Compound	System	Method	Remark	Result
clean monoclinic ZrO2(-111) surface	surface O atom (bonded to 2 Zr, and to C of the adsorbate; 0.1 Å above the adsorbate-free surface's top heavy atom) beside intact adsorbed CO2, adsorbed at a surface density of 0.75 × 10¹⁴ per cm²	PBEsol ΔSCF on r2SCAN+rVV10 geometries	its lab check passed, but had no case like this	core-level O 1s binding energy (from the vacuum level of the adsorbate-free surface, calibrated to one measured line) 536.90 eV; core-level O 1s binding-energy shift (relative to the substrate's own line) 1.56 eV
hydroxylated wurtzite ZnO(0001), with 5.6 bridging OH per nm²	O atom (in C2H7O3Sn; bonded to C and Sn) of the adsorbed product of the step O-Sn(OMe)3* + H2O → O-Sn(OH)(OMe)2* + MeOH (earlier: Sn(OMe)4 monomer binds at O-H and loses OMe as MeOH), coverage 0.92 per nm²	PBEsol ΔSCF on r2SCAN+rVV10 geometries	its lab check passed, but had no case like this; the slab has an unscreened polarization field; the slab's own field lowers the top's lines by roughly 0.2 eV against the substrate's; the product may have lower forms	core-level O 1s binding energy (from the vacuum level of the adsorbate-free surface, calibrated to one measured line) 534.30 eV; core-level O 1s binding-energy shift (relative to the substrate's own line) 0.78 eV
F/a-HfO2 at 6.7 F atoms nm⁻²	O atom (bonded to 2 H, and to Hf of the surface; donating an H bond to F) of intact adsorbed H2O, adsorbed at a surface density of 0.84 × 10¹⁴ per cm²	PBEsol ΔSCF on r2SCAN+rVV10 geometries	its lab check passed, but had no case like this; one small patch, and a learned potential made the glass; the surface is metastable, as it has a lower form; a bond of the surface opens	core-level O 1s binding energy (from the vacuum level of the adsorbate-free surface, calibrated to one measured line) 539.97 eV; core-level O 1s binding-energy shift (relative to the substrate's own line) 4.19 eV
α-cristobalite SiO2(101) surface with 2.4 OSi(CH3)3 and 2.4 OH groups per nm²	surface O atom (bonded to H and Si, and to B of the adsorbate; 3.3 Å below the adsorbate-free surface's top heavy atom) beside intact adsorbed BH3, adsorbed at a surface density of 0.61 × 10¹⁴ per cm²	HSE06 ΔSCF on r2SCAN+rVV10 geometries	its lab check passed, but had no case like this; one of several forms of this termination; at best metastable, as a reacted form is lower	core-level O 1s binding energy (from the vacuum level of the adsorbate-free surface, calibrated to one measured line) 539.25 eV; core-level O 1s binding-energy shift (relative to the substrate's own line) 2.02 eV
amorphous Al2O3 with 7.2 OH per nm²	surface O atom (bonded to H and 2 Al, and to Hf of the adsorbate; donating an H bond to O; 1.4 Å below the adsorbate-free surface's top heavy atom) beside intact adsorbed Hf(OEt)4, coverage 0.45 per nm²	r2SCAN ΔSCF on r2SCAN+rVV10 geometries	its lab check passed, but had no case like this; one small patch, and a learned potential made the glass; the surface is metastable, as it has a lower form; a bond of the surface opens	core-level O 1s binding energy (from the vacuum level of the adsorbate-free surface, calibrated to one measured line) 537.06 eV; core-level O 1s binding-energy shift (relative to the substrate's own line) 1.03 eV; initial-state part of the O 1s shift (relative to the substrate's own line) 0.65 eV; final-state (screening) part of the O 1s shift (relative to the substrate's own line) 0.38 eV
amorphous InGaZnO4 with 6.9 OH per nm²	O atom (in C6H15O3Ti; bonded to C and Ti, and to Ga of the surface) of the adsorbed product of the step O-Ti(OiPr)3* + H2O → O-Ti(OH)(OiPr)2* + iPrOH (earlier: Ti(OiPr)4 binds at O-H and loses OiPr as iPrOH), coverage 0.86 per nm²	r2SCAN ΔSCF on r2SCAN+rVV10 geometries	its lab check passed, but had no case like this; one small patch, and a learned potential made the glass; the surface is metastable, as it has a lower form; the product may have lower forms	core-level O 1s binding energy (from the vacuum level of the adsorbate-free surface, calibrated to one measured line) 536.52 eV; core-level O 1s binding-energy shift (relative to the substrate's own line) 1.97 eV; initial-state part of the O 1s shift (relative to the substrate's own line) 1.10 eV; final-state (screening) part of the O 1s shift (relative to the substrate's own line) 0.87 eV
β-Ga2O3 (010) surface without adsorbates	O atom (bonded to Mo, and to Ga of the surface) of intact adsorbed MoO2Cl2, adsorbed at a surface density of 0.73 × 10¹⁴ per cm²	HSE06 ΔSCF on r2SCAN+rVV10 geometries	its lab check passed, but had no case like this; the surface is metastable, as it has a lower form; at best metastable, as a reacted form is lower; less sure, as electrons probably drifted into a level that the hole pulls down	core-level O 1s binding energy (from the vacuum level of the adsorbate-free surface, calibrated to one measured line) 536.98 eV; core-level O 1s binding-energy shift (relative to the substrate's own line) 0.69 eV
hydroxyl-terminated hexagonal La2O3(0001) with a surface OH density of 10.0 nm⁻²	surface O atom (bonded to O and 5 La; 3.5 Å below the adsorbate-free surface's top heavy atom) beside reacted ClF3 (split into ClF2 (on La) and F (on La)), adsorbed at a surface density of 0.83 × 10¹⁴ per cm²	PBEsol ΔSCF on r2SCAN+rVV10 geometries	its lab check passed, but had no case like this; one of several forms of this termination; the surface is metastable, as it has a lower form; other products may be lower; a little less sure, as it converged slowly	core-level O 1s binding energy (from the vacuum level of the adsorbate-free surface, calibrated to one measured line) 535.31 eV
Rh(111) (clean surface)	O atom (bonded to W, and to Rh of the surface) of intact adsorbed WOCl4, adsorbed at a surface density of 1.01 × 10¹⁴ per cm²	PBEsol ΔSCF on r2SCAN+rVV10 geometries	its lab check passed, but had no case like this; partly dissociated, with a bond stretched by over 18%; at best metastable, as a reacted form is lower	core-level O 1s binding energy (from the Fermi level, calibrated to one measured line) 530.71 eV
W(110) with one threefold-site O atom per two top-layer W atoms (2×1 periodicity)	O atom (in O2Ru; bonded to Ru, and to 3 W of the surface) of reacted RuO4 (split into O2Ru (on W) and 2 × O (on W)), adsorbed at a surface density of 0.88 × 10¹⁴ per cm²	RPBE ΔSCF on r2SCAN+rVV10 geometries	its lab check passed, but had no case like this; other products may be lower	core-level O 1s binding energy (from the Fermi level, calibrated to one measured line) 530.71 eV
hydroxylated bixbyite In2O3(111), with 3.4 bridging OH per nm²	surface O atom (bonded to 3 In, and to Ga of the adsorbate; 0.4 Å below the adsorbate-free surface's top heavy atom) beside the adsorbed product of the step O-H* + GaEt3 → O-GaEt2* + C2H6, coverage 0.56 per nm²	r2SCAN ΔSCF on r2SCAN+rVV10 geometries	its lab check passed, but had no case like this; the product may have lower forms	core-level O 1s binding energy (from the vacuum level of the adsorbate-free surface, calibrated to one measured line) 534.12 eV; core-level O 1s binding-energy shift (relative to the substrate's own line) 0.25 eV; initial-state part of the O 1s shift (relative to the substrate's own line) 0.11 eV; final-state (screening) part of the O 1s shift (relative to the substrate's own line) 0.14 eV
bare Pd(111)	O atom (bonded to H and C; donating an H bond to O) of intact adsorbed acetylacetone (enol), coverage 0.95 per nm²	PBEsol ΔSCF on r2SCAN+rVV10 geometries	its lab check passed, but had no case like this	core-level O 1s binding energy (from the Fermi level, calibrated to one measured line) 532.13 eV